Computed values

| crystal | system | functional | Voronoi spin population of the atom [electrons] |
|---|---|---|---|
| Si | Al_{Si}-S_{Si} associate, charge 0, spin 1/2, about Cs symmetry, nucleus: Si with 4 Si at 2.35 to 2.36 Å, 3.66 Å from the atom with the most spin | r2SCAN on HSE06 geometries | 0.018 |